DFT results

According to PBE+D3(BJ), SnGeSe4 (P2/m) has a shortest Ge nearest-neighbour distance of 2.603 Å and a d_max from Ge to its first coordination shell of 2.603 Å.